Computed values

When the (011) facet of Y$_3$Rh$_3$Ga$_8$ [Immm, #71] (top layer a half-occupied layer of Ga, then Rh) is calculated with r2SCAN meta-GGA, the work function Φ is 4.10 eV.
We ran r2SCAN meta-GGA on the (001) facet of BaAu$_2$InSn [P4/nmm, #129] (top layer a half-occupied layer of Ba, then In) and found that its work function Φ is 2.17 eV.
When the (101) facet of GdRu$_2$Ge$_2$ [I4/mmm, #139] (top layer Ge, then Ru) is calculated with r2SCAN meta-GGA, the work function Φ is 4.69 eV.
We ran r2SCAN meta-GGA on the (100) facet of TmRhGe [Pnma, #62] (top layer a half-occupied layer of Tm, then Rh) and found that its work function Φ is 3.58 eV.
We ran r2SCAN meta-GGA on the (110) facet of Mg$_2$TiRh$_5$B$_2$ [P4/mbm, #127] (top layer B, then MgRh$_2$) and found that its work function Φ is 4.06 eV.
We ran r2SCAN meta-GGA on the (110) facet of Ag$_2$AuSiS$_4$ [I-42m, #121] (top layer AuSiS$_2$, then S) and found that its work function Φ is 5.75 eV.
When the (100) surface of Ag4CuF5 [I4/m] (ending in F over Ag) is calculated with r2SCAN meta-GGA, the work function Φ is 6.15 eV.
We ran r2SCAN meta-GGA on the (110) facet of Tm$_2$NiSn$_6$ [Cmmm, #65] (top layer Sn, then Tm) and found that its work function Φ is 4.13 eV.
When the (101) facet of Y$_2$Rh$_3$Ge$_5$ [Ibam, #72] (top layer Rh, then Ge) is calculated with r2SCAN meta-GGA, the work function Φ is 4.23 eV.
When the (0001) facet of BaIr$_2$In$_9$ [P6/mmm, #191] (top layer Ba (out of BaIr$_2$In$_3$), then 6 In) is calculated with r2SCAN meta-GGA, the work function Φ is 2.39 eV.
When the (10-10) facet of Ta$_3$GaC$_2$ [P6$_3$/mmc, #194] (top layer 0.5 Ga (out of TaGa), then Ta (out of TaC), C (out of TaC), TaGa$_{0.5}$ (out of TaGa) and TaC) is calculated with r2SCAN meta-GGA, the work function Φ is 3.84 eV.
When the (10-10) facet of Pt$_2$Si [P-62m, #189] (top layer Pt, then Si) is calculated with r2SCAN meta-GGA, the work function Φ is 5.12 eV. Experiment gives Pt2Si (I4/mmm) a work function of 5.6 eV.
We ran r2SCAN meta-GGA on the (10-10) facet of Nb$_3$S$_4$ [P6$_3$/m, #176] (top layer S, then S and S) and found that its work function Φ is 5.03 eV.
When the (001) facet of Ag$_2$ZnSnTe$_2$S$_2$ [Fmm2, #42] (top layer 2 Ag, then 2 S) is calculated with r2SCAN+rVV10, the work function Φ is 4.24 eV.
We ran r2SCAN meta-GGA on the (101) facet of BaRh$_2$B$_2$ [I4/mmm, #139] (top layer B, then Rh) and found that its work function Φ is 3.86 eV.
We ran r2SCAN meta-GGA on the (0001) facet of Mg$_2$InN [P6$_3$/mmc, #194] (top layer Mg, then N) and found that its work function Φ is 3.55 eV.
When the (01-12) facet of Sc$_4$Ir$_2$Cu [R-3m, #166] (top layer Cu, then 2 Sc) is calculated with r2SCAN meta-GGA, the work function Φ is 3.36 eV.
When the (110) facet of Sc$_2$Ni [Fd-3m, #227] (top layer a half-occupied layer of Ni, then 2 Sc) is calculated with r2SCAN meta-GGA, the work function Φ is 3.28 eV.
We ran r2SCAN meta-GGA on the (100) facet of AuGeP [C2, #5] (top layer P, then Ge) and found that its work function Φ is 5.06 eV.
We ran r2SCAN meta-GGA on the (110) facet of L21 Co$_2$CrAl (top layer Co$_2$CrAl, then Co$_2$CrAl) and found that its work function Φ is 4.70 eV.
We ran r2SCAN meta-GGA on the (001) facet of Sc$_5$SiS$_5$ [C2/m, #12] (top layer ScS, then Sc) and found that its work function Φ is 2.67 eV.
We ran r2SCAN meta-GGA on the (110) facet of Cr$_2$ZrTaO$_8$ [Cmmm, #65] (top layer 2 O, then ZrTa) and found that its work function Φ is 6.28 eV.
When the (001) surface of ThMoB4 [Cmmm] (ending in ThMo over 4 B) is calculated with r2SCAN meta-GGA, the work function Φ is 3.88 eV.
When the (001) facet of CaNi$_5$Ge$_3$ [P4/mbm, #127] (top layer a half-occupied layer of Ca, then Ge) is calculated with r2SCAN meta-GGA, the work function Φ is 2.52 eV.